Within r²SCAN+rVV10, WCl5 adsorbed on a full inhibitor layer of (dimethylamino)trimethylsilane (bound by SiMe3(NMe2) + H* → SiC3H9* + C2H7N; 2.8 per nm²), less one molecule per cell, on amorphous SiO2 film surface with an areal OH density of 4.1/nm² (1.45 nm² cell) (remark: not checked against measurements; one patch of a glass that a learned potential made; the slab has a lower form) is found to have an E_ads of the molecule (negative = bound) of -0.86 eV.

MoCl5 adsorbed on a full inhibitor layer of (dimethylamino)dimethyl(octyl)silane (bound by SiMe2(nOct)(NMe2) + H* → SiC10H23* + C2H7N; 2.7 per nm²), less one molecule per cell, on amorphous Al2O3 film surface with an areal OH density of 7.2/nm² (1.11 nm² cell) was studied in rev-vdW-DF2//r²SCAN+rVV10 (remark: not checked against measurements; energies may be too low, as the slab itself rearranged; it binds more strongly between the inhibitors; one patch of a glass that a learned potential made; the slab has a lower form), where its E_ads of the molecule (negative = bound) equals -0.75 eV.

Within optB88-vdW//r²SCAN+rVV10, methoxo(methyl)bis(methylcyclopentadienyl)hafnium adsorbed on a full inhibitor layer of butanal (bound by butanal → C4H7O* + ½ H2; 3.8 per nm²) on bare ruthenium(0001) (1.57 nm² cell) (remark: not checked against measurements) is found to have an E_ads of the molecule (negative = bound) of -1.02 eV.

Within r²SCAN+rVV10, Mo(CO)6 adsorbed on a full inhibitor layer of (dimethylamino)trimethylsilane (bound by SiMe3(NMe2) → SiC5H14N* + ½ H2; 2.0 per nm²), less one molecule per cell, on bare tungsten(110) (1.48 nm² cell) (remark: not checked against measurements) is found to have an E_ads of the molecule (negative = bound) of -0.70 eV.

Tetraisopropoxohafnium adsorbed on amorphous Si3N4 with 4.3 NH2 and 4.3 NH per nm² (2.33 nm² cell) was studied in rev-vdW-DF2//r²SCAN+rVV10 (remark: not checked against measurements; one patch of a glass that a learned potential made; the slab has a lower form), where its E_ads of the molecule (negative = bound) equals -1.73 eV.

Within ωB97M-V//r²SCAN+rVV10, methoxo(methyl)bis(methylcyclopentadienyl)hafnium adsorbed on amorphous HfO2 film surface with an areal OH density of 6.7/nm² (1.19 nm² cell) (remark: not checked against measurements; one patch of a glass that a learned potential made) is found to have an E_ads of the molecule (negative = bound) of -1.66 eV.

Within r²SCAN+rVV10, 1,3-dimethylimidazol-2-ylidene adsorbed on bare copper(111) (0.88 nm² cell) is found to have an E_ads of the molecule (negative = bound) of -1.77 eV.

Within rev-vdW-DF2//r²SCAN+rVV10, 1-octanethiol adsorbed on bare molybdenum(110) (1.54 nm² cell) (remark: this method missed its lab check on desorption) is found to have an E_ads of the molecule (negative = bound) of -2.26 eV.

Trimethoxy(phenyl)silane adsorbed on TiN(100) (clean surface) (1.16 nm² cell) was studied in r²SCAN+rVV10 (remark: not checked against measurements; crowded by its periodic images), where its E_ads of the molecule (negative = bound) equals -2.49 eV.

Tricarbonyl(trimethylenemethane)ruthenium adsorbed on a full inhibitor layer of butanethiol (bound by BuSH + OH* → C4H9S* + H2O; 3.0 per nm²), less one molecule per cell, on hydroxylated monoclinic ZrO2(-111), with 4.5 bridging OH per nm² (1.33 nm² cell) was studied in rev-vdW-DF2//r²SCAN+rVV10 (remark: not checked against measurements), where its E_ads of the molecule (negative = bound) equals -0.82 eV.